Computed values

## K2TeI2Br2 (Pmmn)
WC results
remark: doubtful: it includes the strain energy of another functional's geometry
energy relative to the Fmmm order: 3.871 meV/atom